{"formula": "CsCl-type PdAl", "case": "-0.8% biaxial strain in the (001) plane", "xc": "GW (G₀W₀@PBEsol)", "DOS within ~0.2 eV of E_F [states/eV per atom]": 0.316, "average electron speed at the Fermi level [10⁵ m/s]": 10.36}